Computed values

When MgCdC2O6 in R-3 (on the lattice of MgFeC2O6) is calculated with DFT (r2SCAN), the single-crystal elastic constant C33 is 176.7 GPa, the single-crystal elastic constant C44 is 61.58 GPa, the VRH Poisson's ratio is 0.338, the polycrystalline longitudinal elastic wave velocity vl is 7.543 km/s, the polycrystalline transverse sound velocity is 3.735 km/s and the Debye temperature (elastic) is 591.1 K.

We ran DFT (r2SCAN) on LaMo2SiGeC in P4mm and found that its single-crystal elastic constant C33 is 273.8 GPa, its single-crystal elastic constant C44 is 91.08 GPa, its VRH Poisson's ratio is 0.239, its polycrystalline longitudinal elastic wave velocity vl is 6.480 km/s, its polycrystalline transverse sound velocity is 3.794 km/s and its Debye temperature (elastic) is 490.1 K.

When tetragonal La2Y2In2O in I4/mmm is calculated with DFT (r2SCAN), the single-crystal elastic constant C33 is 100.5 GPa, the single-crystal elastic constant C44 is 27.47 GPa, the VRH Poisson's ratio is 0.248, the polycrystalline longitudinal elastic wave velocity vl is 4.299 km/s, the polycrystalline transverse sound velocity is 2.487 km/s and the Debye temperature (elastic) is 272.3 K.

When rhombohedral K5AuP2 in R-3m is calculated with hybrid DFT (HSE06), the single-crystal elastic constant C33 is 55.17 GPa, the single-crystal elastic constant C44 is 5.07 GPa, the VRH Poisson's ratio is 0.317, the polycrystalline longitudinal elastic wave velocity vl is 3.318 km/s, the polycrystalline transverse sound velocity is 1.718 km/s and the Debye temperature (elastic) is 183.5 K.

We ran rVV10 on trigonal TiW3S7Te in P3m1 and found that its single-crystal elastic constant C33 is 57.06 GPa, its single-crystal elastic constant C44 is 10.56 GPa and its VRH Poisson's ratio is 0.260.

When rhombohedral BaIrRh2In4 in R-3m is calculated with hybrid DFT (HSE06), the single-crystal elastic constant C33 is 86.73 GPa, the single-crystal elastic constant C44 is 38.39 GPa, the VRH Poisson's ratio is 0.260, the polycrystalline longitudinal elastic wave velocity vl is 3.757 km/s, the polycrystalline transverse sound velocity is 2.139 km/s and the Debye temperature (elastic) is 250.4 K.

We ran DFT-PBEsol on tetragonal ScRhInAl4 in P4/mmm and found that its single-crystal elastic constant C33 is 189.5 GPa, its single-crystal elastic constant C44 is 55.87 GPa, its VRH Poisson's ratio is 0.257, its polycrystalline longitudinal elastic wave velocity vl is 6.048 km/s, its polycrystalline transverse sound velocity is 3.460 km/s and its Debye temperature (elastic) is 440.6 K.

When CaFeCoC2 in I-4m2 is calculated with DFT (r2SCAN), the single-crystal elastic constant C33 is 194.5 GPa, the single-crystal elastic constant C44 is 35.35 GPa, the VRH Poisson's ratio is 0.266, the polycrystalline longitudinal elastic wave velocity vl is 6.932 km/s, the polycrystalline transverse sound velocity is 3.915 km/s and the Debye temperature (elastic) is 574.4 K.

When trigonal MgAs2O6 in P-31m is calculated with PBEsol+D3, the single-crystal elastic constant C33 is 173.1 GPa, the single-crystal elastic constant C44 is 61.93 GPa, the VRH Poisson's ratio is 0.254, the polycrystalline longitudinal elastic wave velocity vl is 7.170 km/s, the polycrystalline transverse sound velocity is 4.115 km/s and the Debye temperature (elastic) is 628.5 K.

When trigonal SrRh2S6 in P-31m is calculated with DFT-PBEsol, the single-crystal elastic constant C33 is 122.6 GPa, the single-crystal elastic constant C44 is 17.77 GPa, the VRH Poisson's ratio is 0.382, the polycrystalline longitudinal elastic wave velocity vl is 5.180 km/s, the polycrystalline transverse sound velocity is 2.261 km/s and the Debye temperature (elastic) is 283.3 K.

When HgBe3S3Te in P3m1 is calculated with DFT-PBEsol, the single-crystal elastic constant C33 is 175.1 GPa, the single-crystal elastic constant C44 is 31.44 GPa, the VRH Poisson's ratio is 0.279, the polycrystalline longitudinal elastic wave velocity vl is 4.911 km/s, the polycrystalline transverse sound velocity is 2.718 km/s and the Debye temperature (elastic) is 339.8 K.

We ran DFT-PBEsol on Hf6ZrTiO2 in P4/mmm and found that its single-crystal elastic constant C33 is 241.3 GPa, its single-crystal elastic constant C44 is 93.44 GPa, its VRH Poisson's ratio is 0.262, its polycrystalline longitudinal elastic wave velocity vl is 4.669 km/s, its polycrystalline transverse sound velocity is 2.653 km/s and its Debye temperature (elastic) is 339.1 K.